[DFT-HSE06] 3C-SiC, Sc substituting for Si, 3C polytype, charge 0, spin 1/2, about C3v symmetry, nucleus: C with 3 Si at 1.87 Å and 1 Sc at 2.17 Å, with the most spin: ¹³C hyperfine tensor eigenvalue with the smallest absolute value = 3.62 MHz, ¹³C hyperfine tensor eigenvalue with the second-largest absolute value = 3.62 MHz, A(¹³C) principal value (largest in magnitude) = 168 MHz, core-polarization contribution to the ¹³C isotropic hyperfine coupling constant = -63.4 MHz
[r2SCAN-D4/SMD//B3LYP-D4 with no outer waters] aqueous conversion of [Mn(HNO3)(OH)(H2O)4]²⁺ (octahedral, quintet, ligand bound by 1 O, protonated at O) to [Mn(NO3)(H2O)5]²⁺ (octahedral, quintet, ligand bound by 1 O), balanced by liquid water; ligand, in any protonation state: nitrate (remark: not checked against measurements): standard free energy change ΔG° at 25 °C = -10.1 kJ/mol
[scalar-relativistic Hartree-Fock] neutral Lu atom interacting with a neutral Re atom in vacuum, lowest electronic state found, relative to the separate atoms (remark: not checked against measurements; lacks spin-orbit coupling, which matters here): interaction energy ΔE_int at 1.8 Å = 7.549 eV, interaction energy ΔE_int at 2 Å = 3.483 eV, interaction energy ΔE_int at 2.2 Å = 1.566 eV
[HSE06 on r2SCAN geometries] amorphous Ga-Zn mixed oxide with a molar Ga-to-Zn ratio of 5:1, O atom (bonded to 3 Ga; 3.56 Å from the defect) at interstitial H (charge +1; as a hydroxyl; nearest metals Ga at 2.4 Å, Ga at 2.5 Å, Ga at 2.9 Å, Ga at 3.1 Å and Zn at 3.3 Å) (remark: such values missed their lab check; a learned potential made the glass): ¹⁷O C_Q = 5.42 MHz
[ωB97X-D3(BJ)] transition state for the protolysis reaction AlCl3 + CH3C(O)OH → Al(CH3C(O)O)Cl2 + HCl in the gas phase, singlet path: interatomic distance R(H-Cl) of the incipient bond = 1.29 angstrom, Mayer bond order of the forming H-Cl bond = 0.92
[r2SCAN with a full core hole] amorphous In-Ga mixed oxide with a molar In-to-Ga ratio of 1:5, O atom (neighbours Ga at 1.90 Å (which has 4 O), Ga at 1.98 Å (4 O), Ga at 2.01 Å (4 O); 1.87 Å from the defect) at an O vacancy (charge +2; the missing O was bonded to 3 Ga; nearest metals Ga at 1.8 Å, Ga at 1.9 Å, Ga at 3.3 Å, Ga at 3.5 Å and Ga at 3.6 Å), 1 eV broadening, energy scale calibrated to ZnO's measured peak (remark: not checked against measurements; a learned potential made the glass; includes a lasting rearrangement of the glass): O K-edge XANES peak height (absolute cross section, peak 1 of 4) = 2.12 Mb, O K-edge absorption cross section at the 2nd of 4 peaks = 0.60 Mb, peak absorption cross section σ_peak at the oxygen K edge (3rd peak out of 4) = 0.59 Mb, O K-edge XAS peak cross-section (peak 4 of 4) = 0.50 Mb
[rev-vdW-DF2] atomic Al adsorbed on Al/Rh-terminated RhAl(110) precovered with 5.9 Al(CH3) per nm², 1.01 nm² cell: Bader charge on the adsorbate (net) = 0.58 e, change in surface work function after adsorption = 0.14 eV, highest-frequency harmonic mode of the adsorbate = 267 cm⁻¹
[rev-vdW-DF2] solid Ti(C11H19N2)3(C4H6N3) (C11H19N2 has SMILES CC(C)(C)c1cc(C(C)(C)C)[n-]n1, C4H6N3 has SMILES Cc1n[n-]c(C)n1), molecular crystal, space group P21/c, 4 formula units per primitive cell, an ordered model of a disordered crystal: mean Ti–N bond distance = 2.042 angstrom, nearest N–H distance between neighboring molecules = 2.51 angstrom, nearest H–H distance between neighbouring molecules = 2.14 angstrom, nearest C–H distance between neighboring molecules = 2.77 angstrom
[DFT-r2SCAN] InP [F-43m], Cd on In's site at the In core of the 90° Shockley partial, Burgers vector 1/6⟨112⟩, line along ⟨110⟩, glide plane (111), core structure: glide set, with the double-period reconstruction, one defect per 16.7 Å of line (remark: this method missed its lab check in Si; includes the potential of a charged line, which depends on the cell): binding energy to the dislocation, positive if they attract, Fermi level 64% of the way up the gap, charge +1 at the core and -1 in the bulk = 0.52 eV, binding energy to the dislocation in charge state -1 (positive = attractive) = 0.00 eV
[HSE06 on r2SCAN geometries] non-crystalline In–Ga–Zn oxide with [In]:[Ga]:[Zn] = 1:2:1, Ga atom (bonded to 5 O; 3.37 Å from the defect) at an O vacancy (charge +2; the missing O was bonded to 2 Ga and 2 Zn; nearest metals Ga at 2.1 Å, Zn at 2.2 Å, Zn at 2.5 Å, Ga at 2.6 Å and Ga at 3.4 Å) (remark: such values missed their lab check; a learned potential made the glass): C_Q (e²qQ/h) of ⁷¹Ga = 21.4 MHz
[DFT-r2SCAN] N_O near the a-Al2O3/a-InGaZn4O7 interface, 0.8 Å into the amorphous Al2O3 from interface 1, at a site bonded to 2 Al + 1 Zn, Fermi level at the VBM of amorphous InGaZn4O7, against N2 molecules and O2 molecules (remark: one site in one model; not checked against measurements): formation energy (q = +1) = 5.39 eV, formation energy (q = 0) = 4.79 eV, formation energy (q = -1) = 6.19 eV
[DFT-r2SCAN] NaCl-type Al0.67Sc0.33N with 8.33% Ca and 8.33% Ti substitution on the cation sublattice, stress-free, one quasi-random Al24Sc16Ti4Ca4N48 cell (remark: not checked against measurements): lattice parameter a = 4.317 angstrom